First-principles data

We ran r2SCAN on ZrO2 in Pca21 (remark: doubtful: it includes the strain energy of another functional's geometry) and found that its relative energy (fluorite-type polymorph taken as zero) is -38.19 meV per atom.